According to r2SCAN with the RPA's correction, a neutral Se vacancy in CaSnSe2 (P4/mmm) has an energy of a vacancy of Se with the RPA's correction of 3.18 eV.